At the hybrid DFT (HSE06) level, an As dangling bond (backed by one As, one Ga and one In) with added NH2 near the interface of Al2O3 on As-terminated In0.5Ga0.5As(001) (0.9 Å into the In0.5Ga0.5As from interface 1, the upper As-terminated (001) face of In0.5Ga0.5As against Al2O3) (remark: one site in one model; the carrier is trapped on other atoms nearby; the site was built around H, so may be tight; a lower structure may be missing; the passivant also bonds to other atoms; its depth differs with its charge; not checked against measurements) shows a NH2 binding energy (positive = bound) vs. the free radical, charge state 0 before and after of 2.84 eV and a binding energy of NH2 (positive for bound) referenced to the free NH2 radical, EF at the valence-band maximum of In0.5Ga0.5As of 2.84 eV.
At the hybrid DFT (HSE06) level, a Si dangling bond (backed by two Si and one Ge, a model of the Pb1 centre) with added NH2 near the interface of SiO2/Si0.75Ge0.25(001) interface with the Si0.75Ge0.25 strained to Si (1.0 Å into the Si0.75Ge0.25 from interface 1) (remark: one site in one model; the site was built around H, so may be tight; a lower structure may be missing; the passivant also bonds to other atoms; its depth differs with its charge; not checked against measurements) shows a NH2 binding energy (positive = bound) vs. the free radical, charge state 0 before and after of 3.66 eV, a binding energy of NH2 (positive for bound) referenced to the free NH2 radical, EF at the valence-band maximum of Si0.75Ge0.25 of 3.66 eV, an E_bind (gas-phase NH2 radical reference, >0 = bound), EF at midgap of Si0.75Ge0.25 of 3.66 eV and a NH2 binding energy (positive = bound), free-radical reference, Fermi level at the bottom of the Si0.75Ge0.25 conduction band of 3.54 eV.